First-principles data

Sr$_2$Zn$_3$InAl$_4$ [C222], Ni$_{Zn}$ (4-fold site), substitution level 1/9; r2SCAN meta-GGA; electronic density of states near the Fermi level (within about 0.4 eV): 0.336 states/eV per atom
Ir$_3$Co [Pmmm], Ru$_{Co}$, 25% Ru-doped; DFT (PBEsol); electronic density of states near the Fermi level (within about 0.4 eV): 1.083 states/eV per atom; spin polarization near the Fermi level: -2.60 %; net μ$_{spin}$ per cell: 2.565 μB; largest on-site spin moment: 1.171 μB
TaW$_3$S$_4$Se$_4$ [Cm]; rVV10; electronic density of states near the Fermi level (within about 0.4 eV): 0.296 states/eV per atom
Mg$_3$Y$_3$Pt$_2$Cu [P31m], Mg$_{Y}$[0], 27-atom simulation cell; HSE06 hybrid DFT; electronic density of states near the Fermi level (within about 0.4 eV): 0.544 states/eV per atom
Ti$_3$Bi [C2], Vac$_{Ti}$[0] (11-fold site), 32-atom simulation cell; HSE06 hybrid DFT; electronic density of states near the Fermi level (within about 0.4 eV): 0.658 states/eV per atom
zirconium disilicide [Cmcm]; rMS-RPBEl; electronic density of states near the Fermi level (within about 0.4 eV): 0.241 states/eV per atom
MAX-phase V$_2$GaC, Se$_{C}$, substitution level 1/8; r2SCAN+SOC; electronic density of states near the Fermi level (within about 0.4 eV): 0.644 states/eV per atom
PtNi$_6$Sn [P$\bar{6}$m2], Vac$_{Ni}$[0] (site 2 of 2), 24-atom simulation cell; r2SCAN meta-GGA; electronic density of states near the Fermi level (within about 0.4 eV): 1.064 states/eV per atom; spin polarization near the Fermi level: -53.64 %; net μ$_{spin}$ per cell: 9.549 μB; largest on-site spin moment: 0.613 μB
MgY2Ga2 [P4/mbm]; HSE06 hybrid DFT; electronic density of states near the Fermi level (within about 0.4 eV): 0.565 states/eV per atom
LaCu10In [Pmmm], neutral Cu vacancy (site 5 of 5), 24-atom cell; HSE06 hybrid DFT; electronic density of states near the Fermi level (within about 0.4 eV): 0.325 states/eV per atom
Nb$_2$Se$_3$Te [P$\bar{6}$m2]; vdW-DF-cx; electronic density of states near the Fermi level (within about 0.4 eV): 0.805 states/eV per atom
BaSr2Ca3 [P4/mmm], neutral N interstitial, 24-atom cell; HSEsol; electronic density of states near the Fermi level (within about 0.4 eV): 1.059 states/eV per atom
TiPtAl [P63/mmc], neutral Ti vacancy, 36-atom cell; r2SCAN meta-GGA; electronic density of states near the Fermi level (within about 0.4 eV): 0.688 states/eV per atom
Zr$_2$NbPt$_9$ [P4/mmm], Vac$_{Pt}$[0] (site 3 of 4), 24-atom simulation cell; HSE03 (remark: doubtful: the average over energy may be far from the value at the Fermi level itself, and can even change the other way); electronic density of states near the Fermi level (within about 0.4 eV): 0.461 states/eV per atom
Ti$_5$Ga$_3$ [C2/c]; HISS; electronic density of states near the Fermi level (within about 0.4 eV): 0.378 states/eV per atom; spin polarization near the Fermi level: 14.04 %; largest on-site spin moment: 0.779 μB
L12 MnPd3 [Pm-3m]; HSE06 hybrid DFT; electronic density of states near the Fermi level (within about 0.4 eV): 0.489 states/eV per atom; spin polarization near the Fermi level: -54.41 %; largest on-site spin moment: 4.447 μB [expt.: MnPd3 (tetragonal, I4/mmm): ordered moment 4.1 μB (for Mn, 77 K)]